First-principles data

* MgHg2Te3 (Imm2), under 6 GPa: r²SCAN volume per atom 31.0 Å^3/atom
* 2H-VS2: HSE06+D3(BJ) minimum optical phonon frequency ω_min at the Γ point (imaginary modes negative) 41.89 1/cm
* SiGe13 (I-4m2): PET-OMat-S (machine-learned potential) (remark: without LO-TO splitting) top zone-centre optical mode 375 1/cm
* TiSb2O6F2 (P-3): r²SCAN (remark: doubtful) CBM effective mass 1.42 m0
* rhombohedral BaTiO3 (R3m), +2.25% [11-20] uniaxial strain: optB88-vdW elastic strain energy 2.160 meV per atom, uniaxial stress σ (positive in tension) 2.825 GPa
* Li2Ca2PAs (P-6m2): GGA-PBEsol minimum optical phonon frequency ω_min at the Γ point (imaginary modes negative) 68.56 1/cm, one-third of the trace of the high-frequency dielectric tensor 9.269, mean long-wavelength refractive index 3.045
* AgCuMgSnTe4 (I-4), -2% [001] uniaxial strain: LDA elastic strain energy 1.116 meV per atom, uniaxial stress σ (positive in tension) -0.571 GPa
* Mg2ZnN2 (I4/mmm), under 4 GPa: GGA-PBEsol (remark: without LO-TO splitting) top zone-centre optical mode 739 1/cm
* Rh4NiAu (P4/mmm): HSE minimum optical phonon frequency ω_min at the Γ point (imaginary modes negative) 76.40 1/cm
* Mg2PdO4 (Cmmm): r²SCAN (remark: doubtful) CBM effective mass 0.75 m0
* ScIrGa2 (Cmcm), -3% [010] uniaxial strain: HSE DOS within ~0.2 eV of EF 0.425 states/eV per atom, elastic strain energy 7.059 meV per atom, uniaxial stress σ (positive in tension) -4.434 GPa
* AlB2-type TiB2 (P6/mmm), +2.4% biaxial strain in the (10-10) plane: AM05 calculated band-gap energy 0.00 eV; vs observed: unstrained TiB2 (P6/mmm): band gap = 0 eV (a metal, no gap)
* Ga4PAs2Sb (P-42m), on the lattice of Al4PAs2Sb: HSE calculated Eg (direct) 0.864 eV
* Zr2CrAu (Fm-3m): PET-OMat-S (machine-learned potential) B0 91 GPa
* In4GeSb2Se (I-42m), at the lattice parameters of In4GeSb2Te: r²SCAN average nearest-neighbor distance 2.741 Å, average distance from the Se site to its 4 nearest neighbors 2.849 Å
* YPd (Cmcm), -1.2% [010] uniaxial strain: MEAM (force field) elastic strain energy 1.936 meV per atom, uniaxial stress σ (positive in tension) -2.403 GPa